Calculated properties

CsBr3 (R-3m), (11-20) surface, 16.0 Å film by WC -> ionization potential 6.2 eV